CuS₂C₂N₂(1 0 0) surface (space group P1̄, No. 2), outermost layer S, subsurface C by r2SCAN+rVV10 => vertical relaxation of surface sulfur (negative towards the centre of the slab) 0.03 Å